Computed values

| Crystal | Case | Method | Remark | Result |
|---|---|---|---|---|
| I detachment step Al(N(CH<sub>3</sub>)<sub>2</sub>)2I(ad) → Al(N(CH<sub>3</sub>)<sub>2</sub>)2(ad) + I(ad) on the Al-terminated theta-CuAl<sub>2</sub>(001) slab | - | optB88-vdW//rev-vdW-DF2 | this method puts whole depositions too far uphill | reaction energy with each species adsorbed separately 0.33 eV |
| H loss from cyclo[C(CH<sub>2</sub>CH<sub>2</sub>)CH(O)CHCHCHCH]* to the surface, giving cyclo[C(CHCH<sub>2</sub>)CH(O)CHCHCHCH]* + H*, on Ru(10-15) | - | r²SCAN+rVV10//rev-vdW-DF2 | not checked against measurements | reaction energy with each species adsorbed separately -0.66 eV |
| CH<sub>3</sub>C(CH<sub>3</sub>)NH<sub>2</sub>* → CH<sub>3</sub>C(CH<sub>2</sub>)NH<sub>2</sub>* + H* on Rh(111) | - | rev-vdW-DF2 | not checked against measurements | reaction energy with each species adsorbed separately -0.22 eV |
| CH<sub>3</sub>CHCH* → CH<sub>3</sub>CCH* + H* on Ir(111) | - | RPBE//rev-vdW-DF2 | not checked against measurements | reaction energy with each species adsorbed separately -0.42 eV |
| α-cristobalite SiO<sub>2</sub> cut along the (101) plane and hydroxylated to 4.9 Q³ Si–OH groups per nm² | etch step (*O)3HfF + HCl(g) → (*O)2HfClF···*OH (HCl adding across the Hf-O back bond; Hf in place of the reacting Si atom), 1.63 nm² surface cell | HSE06-D3(BJ)//r²SCAN+rVV10 with a ωB97M-V cluster correction | not checked against measurements | reaction energy from separated reactants to product -0.69 eV |
| clean TiN (100) facet | reaction [C4H12NSi]* + Zr(NMe2)4 → NMe2* + [C4H12NSi]Zr(NMe2)3* (Zr(NMe2)4 = tetrakis(dimethylamido)zirconium) at a full inhibitor layer of bis(dimethylamino)dimethylsilane (bound by SiMe2(NMe2)2 → SiC4H12N* + C2H6N*; 1.1 per nm²), 1.78 nm² supercell | rev-vdW-DF2//r²SCAN+rVV10 | not checked against measurements; other bonds change too | reaction energy to the adsorbed products, relative to the separated reactants 0.94 eV |
| glassy HfSiO<sub>4</sub> | reaction Hf-O + NH3 → Hf-NH2 + H-O of one molecule with one Hf-O bond, one scissile bond of 1.93 Å selected for a low-lying transition state, with 6 O around the target Hf and 2 Hf around the leaving O, whose other bond is at 144° to it | rev-vdW-DF2 on r²SCAN+rVV10 geometries | the same calculation in r2SCAN+rVV10 missed its lab check on reaction energies; a learned potential made the glass; other bonds change too; the search is unsure in glasses with a metal; the attacked bond doesn't fully break | reaction energy relative to the gas-phase molecule and the pristine glass (negative = exothermic) -0.71 eV |
| the reaction CH3CH2CHC* → CH3CHCHC* + H* on Al-terminated RuAl(100) | - | rev-vdW-DF2 | not checked against measurements | reaction energy with each species adsorbed separately -0.05 eV |
| elementary step CHC* + O* → C2* + OH* on Mo(110) | - | r²SCAN+rVV10//rev-vdW-DF2 | not checked against measurements | reaction energy with each species adsorbed separately 0.95 eV |
| amorphous InGaZnO4 with 6.9 OH per nm² | reaction O-H* + O-Ti(OiPr)3* → (O)2Ti(OiPr)2* + iPrOH (later ligand exchange; following O-H* + Ti(OiPr)4 → O-Ti(OiPr)3* + iPrOH; the grafted Ti is bonded to one O and one OH of the surface), 1.16 nm² cell | rev-vdW-DF2//r²SCAN+rVV10 | not checked against measurements; one patch of a glass that a learned potential made | reaction energy with products at infinite separation 0.87 eV; ΔE(ads. products), pre-desorption reaction energy 0.08 eV; energy needed to release the adsorbed product into the gas phase 0.79 eV |
| reaction AlH(acac)* → Al(acac)* + H* on Ni(111) | acac: acetylacetonate | optB88-vdW//rev-vdW-DF2 | this method puts whole depositions too far uphill | reaction energy with each species adsorbed separately -0.16 eV |
| porous organosilicate glass (SiCOH) with a CH3:Si ratio of 2:3 (Si<sub>27</sub>C<sub>18</sub>O<sub>45</sub>H<sub>54</sub> model) | reaction Si-O + HF → Si-F + H-O of one molecule with one Si-O bond, single site chosen for a low-energy transition state: bond length 1.64 Å, Si under attack with 3 O and 1 C neighbors, departing O with 2 Si neighbors and a bond angle of 128° | r²SCAN+rVV10 | this method missed its lab check on reaction energies; the glass is a bond-switching model | reaction energy relative to the gas-phase molecule and the pristine glass (negative = exothermic) -0.67 eV |
| Ge-terminated Si(001)-(2×1), clean apart from the reaction site, with Ge as the top atomic layer | reaction PH* → P* + H* (decomposition of an adsorbed fragment; the group's H moves to a surface Ge atom that is bonded to its site) bridging neighbouring atoms of two dimers in one row (Ge and Ge), 2.36 nm² surface cell | rev-vdW-DF2//r²SCAN+rVV10 | not checked against measurements; other bonds change too; the path was followed in a higher electronic state; the surface rearranged as it relaxed | energy of the products relative to the reactants 0.27 eV |
| mono-H-terminated Si(100)-(2×1) (one H bonded to each dimer atom) | etch step (*Si)2(*SiH)GeH + F2(g) → (*Si)2GeHF + *SiHF (F2 breaking the Ge-Si dimer bond; Ge in place of the reacting Si atom), 1.18 nm² surface cell | RPBE//r²SCAN+rVV10 | not checked against measurements | reaction energy from the separated reactants to the product -6.11 eV; lowest reaction energy found among the sites, separated reactants to product -6.25 eV |
| reaction TaI* → Ta* + I* on N-terminated ε-TaN(10-11) | - | optB88-vdW//rev-vdW-DF2 | this method puts whole depositions too far uphill | reaction energy with each species adsorbed separately 0.27 eV |
| bare amorphous HfO2 | etch step (*F)3(*O)2(*OH)HfF → the surface without it + HfF4(g) (HfF4 leaving; once the site has reacted with 4 HF), 1.19 nm² cell | r²SCAN+rVV10 | not checked against measurements; one patch of a glass that a learned potential made | ΔE<sub>rxn</sub> (to separated products) 4.04 eV |